orthorhombic Cs1 F6 Fe1 Mn1 (Imma)
functional: PBE+U
formation energy: -2.92 eV per atom

RuCoSn2 (P6/mmm)
functional: PBEsol
formation energy: -0.05 eV per atom

hexagonal Co6 Ti1 W1 (P-6m2)
functional: PET-OMat-S (machine-learned potential)
formation energy: -0.19 eV per atom

rhombohedral Al2 B6 Co1 (R-3m)
functional: r2SCAN
formation energy: -0.04 eV per atom

monoclinic C4 Hf1 Nb1 Ta2 V2 (Pm)
functional: revTPSS
formation energy: -0.64 eV per atom

orthorhombic O6 Sc1 Sn2 Ta1 (Pmm2)
functional: LDA
remark: doubtful: it includes the strain energy of another functional's geometry
formation energy: -2.70 eV per atom

AgZn (P4/mmm), started as Cmmm
functional: rSCAN
remark: doubtful: it includes the strain energy of another functional's geometry
formation energy: -0.03 eV per atom
measured: AgZn (phase not stated): formation enthalpy -14.2 kJ/mol (298 K)

hexagonal Ag2 La1 (P6/mmm)
functional: PW91
formation energy: -0.32 eV per atom

In2GaTlSb4 (Pm)
functional: PBEsol
formation energy: -0.01 eV per atom

LaMnCo (Imma)
functional: PBE
formation energy: 0.04 eV per atom

monoclinic Ge4 Si1 Sn1 (C2)
functional: optB88-vdW
formation energy: 0.19 eV per atom

orthorhombic Au3 Hf2 In3 (Amm2)
functional: PBEsol
formation energy: -0.27 eV per atom